Task: estimate the r2SCAN on r2SCAN+rVV10 geometries result for a C atom (in C2H5OSb; bonded to 3 H and C) of the adsorbed product of the step O-Sb(OEt)2* + H → O-Sb(OEt)* + EtOH (earlier: Sb(OEt)3 binds at O-H and loses OEt as EtOH) on α-cristobalite SiO2(101) with 4.9 Q³ silanols/nm² (coverage 0.61 per nm²) (remark: the product may have lower forms; less sure, as electrons probably drifted into a level that the hole pulls down).
Answer: Bader charge of C with the core hole (hole charge included) -1.11 e and adsorbate Bader electron gain in the core-hole state (overstates charge transfer) 0.07